Task: estimate the r2SCAN+U result for V3O5F (space group P-1).
Answer: magnetisation μ_0M 0.51 T

Task: estimate the r2SCAN+rVV10 result for NaTlNpCl6 (space group P-31c).
Answer: magnetisation μ_0M 0.12 T